Task: estimate the HSE result for an N dangling bond (backed by three Ga) near the interface of Si3N4 on the polar faces of GaN (1.1 Å into the GaN from interface 2, the N face, (000-1), of GaN against Si3N4) (remark: one site in one model; this method failed its lab check on Si and SiC).
Answer: vertical transition level relative to the valence band maximum of GaN, q = 0 → -1 2.10 eV, E_rel (q: 0 → -1, after the vertical transition) 0.73 eV, vertical transition level relative to the valence band maximum of GaN, q = -1 → 0 0.69 eV, E_rel (q: -1 → 0, after the vertical transition) 0.67 eV and 1D configuration coordinate offset ΔQ, charge states 0/-1 1.9 amu^½ Å

Q: What does HSE give for oxygen vacancy near the Al2O3/GaN(0001) interface (interface 2, GaN (000-1) (N face)/amorphous Al2O3, d = 3.8 Å into the Al2O3, site bonded to 4 Al atoms) (remark: one site in one model; one charge is only metastable; the glass itself may hold the carrier; not converged with the cell's size; a lower structure may be missing; this method missed its lab check; includes rebonding)?
A: The vertical transition level relative to the valence band maximum of GaN, q = +1 → +2 is 1.69 eV, the E_rel (q: +1 → +2, after the vertical transition) is 1.90 eV and the 1D configuration coordinate offset ΔQ, charge states +2/+1 is 6.3 amu^½ Å.

Task: estimate the HSE result for an N vacancy near the interface of pseudomorphic Al0.25Ga0.75N on GaN(0001) (1.0 Å into the Al0.25Ga0.75N from interface 1, the Ga face, (0001), of GaN against Al0.25Ga0.75N, at a site bonded to 4 Ga) (remark: one site in one model; a metastable level; this method missed its lab check).
Answer: vertical transition level relative to the valence band maximum of GaN, q = +3 → +2 1.46 eV, E_rel (q: +3 → +2, after the vertical transition) 0.94 eV, vertical transition level relative to the valence band maximum of GaN, q = +2 → +3 -0.26 eV, E_rel (q: +2 → +3, after the vertical transition) 0.77 eV and 1D configuration coordinate offset ΔQ, charge states +3/+2 3.9 amu^½ Å